Calculated properties

When beryllium-doped ZnO, hexagonal BN-like polymorph with planarity enforced, 25% cation-site doping (clamped to the wurtzite phase's (0001) plane at -1% biaxial strain, one quasi-random Zn36Be12O48 cell) is calculated with HSE06 on r²SCAN+rVV10 geometries (remark: not checked against measurements), the relative energy with respect to the wurtzite film is 253.7 meV per formula unit.